Calculated properties

Within optB88-vdW//rev-vdW-DF2, NH(ads) on Mo(321) (1.11 nm² cell) is found to have an adsorbate formation energy averaged over the layer, 0.9 nm⁻², with chemical potentials set by NH<sub>3</sub>(g) and H<sub>2</sub>(g) of -1.37 eV, an adsorbate formation energy averaged over the layer, 3.6 nm⁻², with chemical potentials set by NH<sub>3</sub>(g) and H<sub>2</sub>(g) of -1.37 eV, an adsorbate formation energy averaged over the layer, 5.4 nm⁻², with chemical potentials set by NH<sub>3</sub>(g) and H<sub>2</sub>(g) of -1.32 eV, an adsorbate formation energy averaged over the layer, 7.2 nm⁻², with chemical potentials set by NH<sub>3</sub>(g) and H<sub>2</sub>(g) of -1.26 eV, an adsorbate formation energy averaged over the layer, 9.0 nm⁻², with chemical potentials set by NH<sub>3</sub>(g) and H<sub>2</sub>(g) of -1.24 eV and an adsorbate formation energy averaged over the layer, 10.8 nm⁻², with chemical potentials set by NH<sub>3</sub>(g) and H<sub>2</sub>(g) of -1.15 eV. an adlayer of CN on Si-terminated Mo3Si(110) (1.35 nm² cell) was studied in r2SCAN+rVV10//rev-vdW-DF2 (remark: not checked against measurements), where its adlayer energy of formation normalized per adsorbate, 0.7 adsorbates per nm², reference gases CH<sub>4</sub>, NH<sub>3</sub> and H<sub>2</sub> equals 2.87 eV and its adlayer energy of formation normalized per adsorbate, 5.9 adsorbates per nm², reference gases CH<sub>4</sub>, NH<sub>3</sub> and H<sub>2</sub> equals 2.69 eV.